compound & space group & system & functional & result \\
\hline
TiZrSe4 & - & 2D form, under an in-plane biaxial strain of +1% & DFT (PBEsol) & energy relative to the unstrained structure 1.865 meV atom⁻¹; average in-plane stress (tensile positive) 0.796 N/m \\
CuPt-ordered AlGaAs2 & - & +2% isotropic strain within the (0001) plane & PET-MAD-S 1.6 (machine-learned potential) & energy relative to the unstrained structure 8.564 meV atom⁻¹; half-trace of the in-plane stress tensor (compression negative) 2.884 GPa \\
CuAu-ordered Ga2AsSb & - & +2.4% isotropic strain within the (001) plane & DFT (LDA) & energy relative to the unstrained structure 8.268 meV atom⁻¹; half-trace of the in-plane stress tensor (compression negative) 2.178 GPa \\
TiSnSe4 & P3m1 & +1.5% uniaxial strain along [0001] & PBE+D3(BJ) & energy relative to the unstrained structure 0.464 meV atom⁻¹; uniaxial tensile stress (negative in compression) 0.488 GPa \\
Ga2In2SSe3 & R3m, No. 160 & under biaxial strain of +1.6% in the (0001) plane, other dimensions fixed & PBE+D3(BJ) & energy relative to the unstrained structure 3.665 meV atom⁻¹; half-trace of the in-plane stress tensor (compression negative) 1.467 GPa \\
Ga4Cu3Ba & P4/mmm, No. 123 & +0.5% isotropic strain within the (001) plane & PET-OMat-S (machine-learned potential) & energy relative to the unstrained structure 0.214 meV atom⁻¹; half-trace of the in-plane stress tensor (compression negative) 0.351 GPa \\
Cd2SSe & Cm & -1% biaxial strain in the (100) plane & MACE-MPA-0+D3(BJ) (machine-learned potential) & energy relative to the unstrained structure 0.877 meV atom⁻¹; half-trace of the in-plane stress tensor (compression negative) -0.516 GPa \\
HfTi4N5 & I4/m & -0.8% uniaxial strain along [100] & PET-OMat-S (machine-learned potential) & energy relative to the unstrained structure 0.852 meV atom⁻¹; uniaxial tensile stress (negative in compression) -3.397 GPa \\